- Ti₂CoNiSi₂ [R3m]: WC density of states within about 0.2 eV of the Fermi energy 0.675 states/eV per atom